SiH(CH3)3(ads) → Si(CH3)3(ads) + H(ads) on Mo(110) at a Br precoverage of 5.3 nm⁻² (slab area 1.12 × 10⁻¹⁴ cm² per cell) was studied in harmonic transition-state theory on optB88-vdW//rev-vdW-DF2 (remark: the same calculation in rev-vdW-DF2 missed its lab check on clean surfaces' barriers; the layer rearranges into a higher form than its reference, and a lower one may exist; any barrier to entering the layer is left out; may be too fast, as any rise to the separated fragments isn't counted), where its log₁₀ of the reaction probability per gas-surface collision at 300 °C, without blocking by the layer equals -2.3. the reaction Ru(Me-amd)2(CO)2* → Ru(Me-amd)2(CO)* + CO* on Ru(10-15) precovered with 5.9 CH3 per nm² (1.69 nm² cell, Me-amd: N,N'-dimethylacetamidinate) was studied in harmonic transition-state theory on r²SCAN+rVV10//rev-vdW-DF2 (remark: the same calculation in rev-vdW-DF2 missed its lab check on clean surfaces' barriers; the saddle has no imaginary mode on a rigid slab; the layer rearranges into a higher form than its reference, and a lower one may exist; the search may have missed a lower arrangement of the layer; may be too fast, as any rise to the separated fragments isn't counted), where its log₁₀ of the reaction probability per gas-surface collision at 300 °C, without blocking by the layer equals 0.0.